Calculated properties

[r2SCAN] molybdenum germanide Mo9Ge (R-3m, no. 166), non-spin-polarized: density ρ = 10.05 g/cm3, cohesive energy = 5.45 eV per atom, DOS at EF = 0.529 per eV per atom
[r2SCAN+U] Ni2MnO2(BO3) (P2_1/m, no. 11): ΔHf = -1.85 eV per atom
[r2SCAN] Nb2MoO6 (P63/mcm): atomic volume = 11.5 Å³ per atom
[r2SCAN] Ca5GeP2 (Pbcm, no. 57): atomic volume = 27.5 Å³ per atom
[r2SCAN+rVV10] Cd2Al4SnGeAs8 (P-42m): ΔHf = -0.37 eV per atom
[r2SCAN0] calcium lanthanum samarium oxide Ca11La3Sm2O14 (P4mm, no. 99) (remark: 4f moments left out): volume magnetization μ0M = 0.01 T
[r2SCAN with the coupling to phonons] NbAl12 (Im-3): r2SCAN Sommerfeld coefficient = 30.30 mJ/(mol K²)
[r2SCAN+rVV10] GeTaWS7 (Pmc21): ΔHf = -0.53 eV per atom
[r2SCAN] Au2Ga2SiO4 (R-3): density ρ = 6.88 g/cm3, energy relative to competing phases = 228 meV atom⁻¹, cohesive energy = 4.76 eV per atom, DOS at EF = 0.07 per eV per atom
[r2SCAN+rVV10] GeSbAsSe5 (P21): density ρ = 5.15 g/cm3, energy relative to competing phases = 15 meV atom⁻¹, cohesive energy = 3.16 eV per atom
[r2SCAN+rVV10] In3SbS4 (Pnma, no. 62): theoretical Eg (direct) = 1.14 eV
[r2SCAN] barium strontium tungsten oxide Ba2SrWO6 (Fm-3m, no. 225): modulus of rigidity (G) = 46 GPa, elastic modulus = 121 GPa
[r2SCAN+rVV10] P3O7 (Pnma, no. 62): density ρ = 2.94 g/cm3, energy relative to competing phases = 8 meV atom⁻¹
[r2SCAN] ScGeO2(BO3) (P-1, no. 2): total magnetic moment per atom = 0.00 μB per atom
[r2SCAN] chromium molybdenum nitride CrMoN2 (Pmn2_1, no. 31): total magnetic moment per atom = 0.00 μB per atom
[r2SCAN+rVV10] Cu5BO3Se (P1): density ρ = 5.74 g/cm3, energy relative to competing phases = 89 meV atom⁻¹, cohesive energy = 4.68 eV per atom
[AFQMC on cohesion (against r2SCAN)] Li3C2Br (Cm): cohesive energy correction ΔE_coh from AFQMC = 0.06 eV per atom
[derived from r2SCAN and from the RPA on formation and cohesion (on r2SCAN's orbitals)] Ti2TaCN2 (Immm): RPA–DFT formation energy discrepancy = 0.10 eV per atom
[r2SCAN] Ag2Th2N2TeSe (P4mm): density ρ = 9.01 g/cm3, cohesive energy = 5.39 eV per atom
[r2SCAN+U] tantalum molybdenum oxide TaMo2O6 (P-42_1m, no. 113): modulus of rigidity (G) = 95 GPa, elastic modulus = 252 GPa
[r2SCAN+rVV10] barium zirconium sulfide Ba2Zr3S8 (C2/m, no. 12): total magnetic moment per atom = 0.00 μB per atom
[r2SCAN] rubidium niobium oxide RbNbO3 (P4mm, no. 99): density ρ = 4.64 g/cm3, energy relative to competing phases = 19 meV atom⁻¹, cohesive energy = 5.85 eV per atom
[r2SCAN+rVV10] PbCd5O2(OH)6F4 (P1, no. 1): modulus of rigidity (G) = 31 GPa, elastic modulus = 84 GPa
[r2SCAN] cesium copper niobium sulfide Cs2CuNbS4 (Imm2, no. 44), (100)-oriented surface: surface formation energy = 0.22 J m-2